Calculated properties

| Compound | Symmetry | System | Functional | Remark | Surface energy [J/m2] |
|---|---|---|---|---|---|
| C40 TaSi₂ | P6₄22, no. 181 | (0001) face, 4.4 Å film | PBE | doubtful: it includes the strain energy of another functional's geometry | 2.2 |